HSE12s gives the (101) surface of Mo4BSi (P4/mcc) (9.2 Å film) a work function Φ of 4.25 eV. PBEsol gives a (110)-oriented surface of tetragonal RhCu8 (No. 139) (10.7 Å slab) a work function Φ of 4.68 eV. LDA predicts that a (110)-oriented surface of cubic MoMnAs (No. 216) (11.9 Å slab) has a work function Φ of 4.53 eV. PBEsol gives the (100) surface of TaNb7 (I4/mmm) (9.2 Å film) a work function Φ of 4.63 eV. HSE12 gives a thin (001)-oriented layer of CaIn2Ir4Sn4 (roughly 14 angstroms thick, using the ordered phase's crystallographic axes) a work function Φ of 4.83 eV. HSE06 gives a (110)-oriented surface of cubic NbW2Mo (No. 216) (4.5 Å slab) a work function Φ of 4.40 eV. PBEsol predicts that a thin (100)-oriented layer of Nb4SiBi2 (thickness t ≈ 10 Å (ordered-cell indices), Ti substitution at the outermost Nb sites) has a work function Φ of 4.25 eV. HSE06 predicts that a (100)-oriented surface of tetragonal BaCo2Ge2 (No. 139) (9.9 Å slab) has a work function Φ of 3.62 eV.